Computed values

PBEsol gives O at the coincidence interface of Rh(111) with N-terminated WC-type TaN(0001) (one solute atom per 1.00 nm², matched at 16:13 surface cells, rotated by 13.9°, TaN strained by 1.5% and 1.5%) (remark: not checked against measurements; an idealized interface, with no sites tried inside the TaN) a solute trapping energy at the most stable trap site relative to an interstitial site in bulk Rh, negative if trapped of -1.31 eV.